{"compound": "zinc-blende gallium phosphide", "space_group": "F-43m", "system": "ruthenium-for-gallium substitution, charge +1", "method": "HSE06", "remark": "from a small supercell, whose images affect the defect strongly", "isotropic on-site force constant of Ru [eV/Å²]": 19.0}